First-principles data

| Compound | Case | Theory | Remark | Reaction energy to the adsorbed products, relative to the separated reactants [eV] |
|---|---|---|---|---|
| F-terminated amorphous HfO2 (6.7 F nm⁻²) | reaction [C2H6N]* + MoCl5 → Cl* + [C2H6N]MoCl4 at a full inhibitor layer of (dimethylamino)trimethylsilane (bound by SiMe3(NMe2) + F* → C2H6N* + SiC3H9F; 2.5 per nm²), 1.19 nm² cell | HSE06-D3(BJ)//r2SCAN+rVV10 | not checked against measurements; in the adsorbed product the ligand only bridges to the surface; one patch of a glass that a learned potential made; other bonds change too; the slab has a lower form | -1.91 |